Crystal & Symmetry & Method & Result \\
\hline
EuPdPtAl$_{2}$ intermetallic & P4/nmm & r2SCAN & Eu 5d PDOS per atom integrated over occupied states 1.7; occupied Eu 5d band centre relative to E$_{F}$ -3.14 eV; Eu 4f PDOS per atom integrated over occupied states 6.8; occupied Eu 4f band centre relative to E$_{F}$ -0.36 eV; Pd 4d PDOS per atom integrated over occupied states 9.3; occupied Pd 4d band centre relative to E$_{F}$ -3.70 eV \\
La2MgAl3 & P63/mmc & r2SCAN & unscreened Drude plasma energy 3.03 eV; minimum Drude plasma frequency over polarization directions 2.94 eV; lowest plasmon frequency 12.43 eV; Q$_{LSP}$ (−ε′/ε″) at 633 nm 0.04; solar absorptance α$_{s}$ (opaque) 37 %; daylight transmission at 10 nm thickness 15 % \\
lithium calcium tantalum oxide (Li$_{3}$Ca$_{2}$TaO$_{6}$) & C2/m & r2SCAN & spin-orbit-corrected cohesive energy E$_{coh}$ 5.63 eV atom⁻¹ \\
CuGaGe$_{13}$Si$_{17}$ & Pm & r2SCAN & N_3d(E$_{F}$) of Cu in states/(eV·Cu atom) 0.17; N_4s(E$_{F}$) of Ga in states/(eV·Ga atom) 0.024; N_4p(E$_{F}$) of Ga in states/(eV·Ga atom) 0.24; N_4s(E$_{F}$) of Ge in states/(eV·Ge atom) 0.004; N_4p(E$_{F}$) of Ge in states/(eV·Ge atom) 0.066; N_3p(E$_{F}$) of Si in states/(eV·Si atom) 0.097 \\
ScAgGa$_{6}$ intermetallic & Cmmm & r2SCAN & hyperbolic spectral bandwidth Δ(ħω) 0.00 eV; absorptive part ε$_{2}$ of the interband dielectric function averaged from 800 to 2500 nm 74 \\
Ba$_{3}$Ga$_{2}$Pb$_{2}$ intermetallic & Immm & r2SCAN & smallest gallium–gallium separation d$_{min}$ 2.43 Å; Ga–Pb nearest-neighbor distance 2.84 Å; Ba–Ga nearest-neighbor distance 3.60 Å \\
sodium thallium lead chloride (Na$_{3}$Tl$_{3}$PbCl$_{8}$) & R$\bar{3}$m & r2SCAN+rVV10 shifted to the HSE06 gap & ordinary refractive index at 589 nm 1.93; refractive index along the c axis at 589 nm 1.96 \\
La$_{6}$SbO$_{12}$ & R$\bar{3}$ & r2SCAN & Fermi-level density of states 0.58 per eV per atom \\